Simulation summary

Formula, Symmetry, Theory, CBM effective mass [m₀]
CsNa2CuO2, I4/mmm, r2SCAN, 0.54
PoTeSe₄, C2, optPBE-vdW, 0.11